DFT results

Task: estimate the optB86b-vdW on r2SCAN geometries result for interstitial tin (Sn<sub>i</sub>) diffusion in WSi<sub>2</sub> (I4/mmm, no. 139) (remark: not checked against measurements).
Answer: E<sub>m</sub> in the (001) plane 2.59 eV and upper limit on the migration energy for diffusion in all three dimensions 3.82 eV

Q: What does RPBE give for substitutional Ti–V_Al pair diffusion along the Σ3 (112)[1-10] symmetric tilt grain boundary in CsCl-type IrAl (remark: not checked against measurements)?
A: The [1-10] migration barrier is 2.56 eV, the [11-1] migration barrier is 3.35 eV, the excess migration barrier over bulk for the easiest direction is -0.72 eV and the migration barrier in the easiest direction minus the bulk's, plus the segregation energy is -0.65 eV.

Q: What does RPBE give for diffusion of the pair of substitutional Cu and a vacancy on Ni sites in bulk CsCl-type NiAl (remark: not checked against measurements)?
A: The migration activation energy is 2.41 eV.

Task: estimate the PBEsol on r2SCAN geometries result for interstitial antimony (Sb<sub>i</sub>) diffusion in MoSi<sub>2</sub> (I4/mmm, no. 139) (remark: not checked against measurements).
Answer: E<sub>m</sub> in the (001) plane 2.90 eV and upper limit on the migration energy for diffusion in all three dimensions 4.12 eV